At the r2SCAN+rVV10 level, AlB7P8 in Fmm2 shows an average electron effective mass of 0.30 m₀.
According to PW91, MnKH3 in #221 has a maximum spin magnetic moment on a single atom of 4.006 Bohr magnetons.
At the optB86b-vdW level, V2Te3 in R-3 shows a density of electronic states g(E) within roughly 0.2 eV on either side of the Fermi level of 1.042 states/eV per atom, a spin polarization near EF of 85.36 % and a maximum spin magnetic moment on a single atom of 2.029 Bohr magnetons.
At the SevenNet-0 (machine-learned potential) level, TaBiSn2O6 in #148 (remark: without LO-TO splitting) shows a highest phonon wavenumber at q = 0 (without LO–TO splitting) of 654 1/cm.